Calculations on interstitial Pd in zinc-blende InAs (space group F-43m) with HSE yield a dNN(Pd–As) at q = +1 of 2.54 Å and a dNN(Pd–As) at q = 0 of 2.57 Å.